Simulation summary

hexagonal SrF2 (strontium difluoride) (space group P-62m) by r2SCAN, of the electrons alone, at long wavelengths → refractive index (RI) 1.524, linear birefringence 0.012; vs measured: SrF2 (Fm-3m): refractive index 1.5 (at 200 nm)
orthorhombic LaNi2Th2 (space group Cmmm), no spin by r2SCAN → D_calc 9.57 g cm⁻³, cohesive energy Ec 5.29 eV per atom, density of states at the Fermi level 1.124 per eV per atom
monoclinic AlI3 (aluminium triiodide) (space group P2_1/c) by HSE06 → calculated direct gap Eg^dir 4.01 eV
cubic GaAsO4 (gallium(III) arsenate) (space group P-43n) by HSE06 → calculated direct gap Eg^dir 5.78 eV, D_calc 2.77 g cm⁻³, ΔE vs. competing phases 15 meV per atom; vs measured: GaAsO4 (hexagonal, P3121): density 4.2 g/cm³ (calculated from X-ray cell)
rhombohedral C3MoTiW (space group R3m) by r2SCAN → D_calc 9.76 g cm⁻³, cohesive energy Ec 7.28 eV per atom, density of states at the Fermi level 0.102 per eV per atom
monoclinic BaCeO4Rb2 (space group C2/m), temperature: 300 by Boltzmann equation in PET-OMat, on a structure that the potential relaxed and DFT didn't → κC/(κP + κC) at 300 K (phonon BTE, ML potential) 12 %, 4-phonon scattering normalised by total scattering for heat-transporting modes at 300 K (phonon Boltzmann equation, MLFF) 10 %, phonon mean-free-path at a normalised accumulated thermal conductivity of 0.5 at 300 K (Peierls–Boltzmann equation, ML interatomic potential) 11.7 nm
Ruddlesden-Popper Ba2S4Zr by HSE06 → magnetic moment 0.00 Bohr magnetons per atom
Ca3SnS4 (space group Pmmm) by HSE06 → volume 23.7 Å³ per atom